gaseous V(tBu)Cl3 (name: (tert-butyl)trichlorovanadium) was studied in G0W0@ωB97X-D3(BJ)//ωB97X-D3(BJ) (remark: not checked against measurements), where its vertical ionization energy from occupied level 19 (counted from the HOMO, degenerate levels as one) equals 16.4 eV, its vertical ionization energy from occupied level 20 (counted from the HOMO, degenerate levels as one) equals 19.0 eV, its vertical ionization energy from occupied level 21 (counted from the HOMO, degenerate levels as one) equals 23.3 eV, its vertical ionization energy from occupied level 22 (counted from the HOMO, degenerate levels as one) equals 24.3 eV and its vertical ionization energy from occupied level 23 (counted from the HOMO, degenerate levels as one) equals 26.3 eV.
Within G0W0@ωB97X-D3(BJ)//ωB97X-D3(BJ), gaseous Rh(EtCp)(cod) (name: (1,5-cyclooctadiene)(ethylcyclopentadienyl)rhodium) (remark: not checked against measurements) is found to have a vertical ionization energy from occupied level 19 (counted from the HOMO, degenerate levels as one) of 16.2 eV, a vertical ionization energy from occupied level 20 (counted from the HOMO, degenerate levels as one) of 16.6 eV, a vertical ionization energy from occupied level 21 (counted from the HOMO, degenerate levels as one) of 16.9 eV, a vertical ionization energy from occupied level 22 (counted from the HOMO, degenerate levels as one) of 17.5 eV, a vertical ionization energy from occupied level 23 (counted from the HOMO, degenerate levels as one) of 17.8 eV and a vertical ionization energy from occupied level 24 (counted from the HOMO, degenerate levels as one) of 19.1 eV.
gaseous RhCp(C2H4)(CO) (name: carbonyl(cyclopentadienyl)(ethylene)rhodium) was studied in G0W0@ωB97X-D3(BJ)//ωB97X-D3(BJ) (remark: not checked against measurements), where its vertical ionization energy from occupied level 19 (counted from the HOMO, degenerate levels as one) equals 18.4 eV, its vertical ionization energy from occupied level 20 (counted from the HOMO, degenerate levels as one) equals 19.2 eV, its vertical ionization energy from occupied level 21 (counted from the HOMO, degenerate levels as one) equals 22.7 eV, its vertical ionization energy from occupied level 22 (counted from the HOMO, degenerate levels as one) equals 23.9 eV, its vertical ionization energy from occupied level 23 (counted from the HOMO, degenerate levels as one) equals 27.2 eV and its vertical ionization energy from occupied level 24 (counted from the HOMO, degenerate levels as one) equals 34.1 eV.
gaseous CoCl2(tmeda) (name: dichloro(tetramethylethylenediamine)cobalt) was studied in G0W0@ωB97X-D3(BJ)//ωB97X-D3(BJ) (remark: not checked against measurements), where its vertical ionization energy from occupied level 19 (counted from the HOMO, degenerate levels as one) equals 13.0 eV, its vertical ionization energy from occupied level 20 (counted from the HOMO, degenerate levels as one) equals 13.2 eV, its vertical ionization energy from occupied level 21 (counted from the HOMO, degenerate levels as one) equals 13.3 eV, its vertical ionization energy from occupied level 22 (counted from the HOMO, degenerate levels as one) equals 13.4 eV, its vertical ionization energy from occupied level 23 (counted from the HOMO, degenerate levels as one) equals 13.7 eV and its vertical ionization energy from occupied level 24 (counted from the HOMO, degenerate levels as one) equals 13.8 eV.
Within G0W0@ωB97X-D3(BJ)//ωB97X-D3(BJ), gaseous RuCpEt(CO)2 (name: dicarbonyl(cyclopentadienyl)(ethyl)ruthenium) (remark: not checked against measurements) is found to have a vertical ionization energy from occupied level 19 (counted from the HOMO, degenerate levels as one) of 19.5 eV, a vertical ionization energy from occupied level 20 (counted from the HOMO, degenerate levels as one) of 23.2 eV, a vertical ionization energy from occupied level 21 (counted from the HOMO, degenerate levels as one) of 27.5 eV and a vertical ionization energy from occupied level 22 (counted from the HOMO, degenerate levels as one) of 34.1 eV.
gaseous Si(OH)(OtBu)3 (name: tris(tert-butoxy)(hydroxy)silane) was studied in G0W0@ωB97X-D3(BJ)//ωB97X-D3(BJ), where its vertical ionization energy from occupied level 19 (counted from the HOMO, degenerate levels as one) equals 18.7 eV and its vertical ionization energy from occupied level 20 (counted from the HOMO, degenerate levels as one) equals 19.7 eV.